DFT results

According to ωB97X-D3(BJ), the reactant complex of the gas-phase protolysis Nb((CH3)3CN)(N(CH3)2)3 + CH3CH(CH3)OH → Nb(CH3CH(CH3)O)((CH3)3CN)(N(CH3)2)2 + HN(CH3)2 (spin multiplicity 1) has a H-N distance (bond that the reaction forms) of 2.06 Å and a H-N Mayer bond order (bond that the reaction forms) of 0.03.
According to ωB97X-D3(BJ), the gas-phase reaction Mo((CH3)3CN)2(N(CH3)2)2 + SiH3OH → Mo((CH3)3CN)2(N(CH3)2)(OSiH3) + HN(CH3)2 (second reactant: a molecular model of a lone silanol, in its smallest model; surface modeled: silica) has a H-N distance (new bond in the second product) of 1.01 Å and a H-N Mayer bond order (new bond in the second product) of 0.98.
According to ωB97X-D3(BJ), the reactant complex of the gas-phase silylation Cu(iPr-amd) + SiHCl3 → Cu(SiCl3) + HiPr-amd (singlet; HiPr-amd: N,N'-diisopropylacetamidine, iPr-amd: N,N'-diisopropylacetamidinate) has a H-N distance (bond that the reaction forms) of 3.15 Å and a H-N Mayer bond order (bond that the reaction forms) of 0.00.
According to ωB97X-D3(BJ), the reactant complex of the gas-phase protolysis Si(CH3)3(N(CH3)2) + CH3C(O)OH → Si(CH3)3(OC(CH3)(O)) + HN(CH3)2 (singlet) has a H-N distance (bond that the reaction forms) of 1.69 Å and a H-N Mayer bond order (bond that the reaction forms) of 0.13.